We ran DFT-PBEsol on a neutral native Ge interstitial (Ge_i) in monoclinic AlYGe2O7 in C2 (33-atom supercell) and found that its calculated largest gap near EF is 1.948 eV and its calculated HOMO-LUMO energy gap ΔEHL is 1.948 eV.
When Ag substituting for Ni in MnPdNiAu in I-4m2 (1 in 8) is calculated with mBEEF (remark: doubtful: a reported test of magnetic order or of stability may not show what is said of it), the cell spin magnetic moment is 0.604 Bohr magnetons.
When a P-on-Te substitution (P_Te) (site 2 of 5) in monoclinic Cd2Pb5Se2Te5 in Cm (1 out of 15) is calculated with N12 (remark: doubtful: it includes the strain energy of another functional's geometry), the substitution energy is 1.28 eV.
When monoclinic PbIn2HgCl4 in C2/m is calculated with DFT-HSE06, the V/N is 32.3 A^3/atom.
We ran DFT-HSE06 on tetragonal AlMo4S8 (001) in I-4m2 (4.8-Å-thick slab) and found that its largest atomic spin magnetic moment is 0.206 Bohr magnetons.
When tetragonal Sn2Sc2Mg (100) in P4/mbm (11.1-Å-thick slab) is calculated with DFT (LDA), the work function φ is 3.52 eV.
We ran DFT-PBEsol on tetragonal La4AsTe7 in P-4m2 (remark: doubtful) and found that its density of states within about 0.4 eV of the Fermi energy is 0.231 states/eV per atom.
When a Pd-on-Al substitution (Pd_Al) in cubic AlPt3 in Pm-3m (25% Pd doping) is calculated with DFT-PBEsol, the density of states within about 0.4 eV of the Fermi energy is 0.811 states/eV per atom.